With r2SCAN meta-GGA, we obtain for TiGeSi (space group #15) an average linear thermal expansivity at room temperature of 11.2 10⁻⁶/K, a mean CLTE, 300 K to 1000 K of 12.1 10⁻⁶/K, a mean linear CTE at room temperature (full QHA) of 11.8 10⁻⁶/K, an electronic thermal expansion coefficient α_el of 0.1 10⁻⁶/K, a mode-averaged Grüneisen parameter ⟨γ⟩ at room temperature of 1.72 and a (∂P/∂T)_V at room temperature of 4.3 MPa/K.